DFT results

According to r2SCAN+rVV10, CdBeSe2 (space group I-42d) has a magnetization M of 0.0 Bohr magnetons per atom.